Calculated properties

## Al3N2P (space group P3m1, no. 156)
r2SCAN results
a: 3.333 angstrom
lattice constant c: 16.50 angstrom

## Cs3KF4 (space group Pm-3m)
PBEsol results
formation energy: -2.64 eV per atom